Simulation summary

Formula  Space group  Functional  V/N [Å3/atom]
ordered Cs2S0.5Te0.5  No. 166  MACE-MPA-0 (machine-learned potential)  52.4
Mg2Sc2Ag3  R-3m  DFT-PBEsol  20.1
PtNiCu2Al6  No. 8  PET-OMat-S (machine-learned potential)  15.0
SnHg3S4  I-42m  DFT-PBEsol  27.2
Co4Pt6Ni2CuAu3  No. 1  DFT-PBEsol  13.6
ZrAg5  No. 123  PET-MAD-S 1.6 (machine-learned potential)  18.3
Mg3Hg2STe4  Cm  DFT-r2SCAN  32.2
HfNbAg2Ge4  No. 74  DFT-r2SCAN  17.2
AgSbGa2S5  No. 156  PET-OMat-S+D3(BJ) (machine-learned potential)  21.8
La3In3Sc2O12  No. 146  DFT-r2SCAN  14.7
ZrNb2Ti3Ge2Si  No. 38  DFT-r2SCAN  16.8
ReSeTe  No. 2  HSE06+D3  23.2